{"compound": "HgZnSeTe", "space_group": "Pmm2", "system": "Bi substituting for Te, 1 in 8", "method": "GGA-PBE", "a-axis lattice constant [Å]": 4.272, "unit-cell parameter b [Å]": 4.410, "lattice parameter c [Å]": 6.352, "average bond length at the dopant site (4 nearest neighbors) [Å]": 2.780, "per-atom volume change ΔV/V0 [%]": 0.341}
{"compound": "GeSi2", "space_group": "Imma", "system": "(010) surface, 17.5 Å film, hydrogen-capped", "method": "GGA-PBEsol", "calculated direct gap Eg,dir [eV]": 0.645}